1. loss of Br⁺ from gas-phase HfCl2Br2⁺ leaving neutral HfCl2Br: ωB97M-V//ωB97X-D3(BJ) (remark: not checked against measurements) dissociation energy at 0 K 5.61 eV
2. gas-phase dissociation MgMeCl⁻ → MgMe + Cl⁻: ωB97M-V//ωB97X-D3(BJ) (remark: not checked against measurements) dissociation energy at 0 K 1.77 eV
3. the gas-phase dissociation Ti(OMe)3⁺ → Ti(OMe)2⁺ + OCH3: ωB97M-V//ωB97X-D3(BJ) (remark: not checked against measurements) dissociation energy at 0 K 4.12 eV
4. gas-phase fragmentation of the loose ion–neutral complex CH3I⁻ to H⁻ + CH2I: ωB97M-V//ωB97X-D3(BJ) (remark: not checked against measurements) dissociation energy at 0 K 4.25 eV